Computed values

Task: estimate the MS2 result for GaAl4BP6 in Cm.
Answer: calculated E<sub>g</sub> 1.55 eV

Task: estimate the r²SCAN+SOC result for In<sub>2</sub>GaSbAs<sub>4</sub> in I-42m (lattice parameters set to In<sub>2</sub>GaAlAs<sub>4</sub> values).
Answer: calculated E<sub>g</sub> 0.00 eV

Task: estimate the PBEsol result for the barium iron ruthenium oxide Ba<sub>3</sub>FeRuO<sub>8</sub> in R3m.
Answer: calculated E<sub>g</sub> 0.00 eV

Task: estimate the HSE06 result for In2Ge2S7 in Fd-3m (at 6 GPa).
Answer: calculated E<sub>g</sub> 0.00 eV